Computed values

Task: estimate the DFT-LDA result for a Co_Si center in β-WSi2 (site fraction 1/18) (remark: doubtful: it includes the strain energy of another functional's geometry).
Answer: substitution energy E_sub 0.12 eV

Task: estimate the HSEsol result for Sn substituting for Si in LaRhSi (space group P213) (1 in 8).
Answer: density of states within about 0.4 eV of the Fermi energy 0.319 states/eV per atom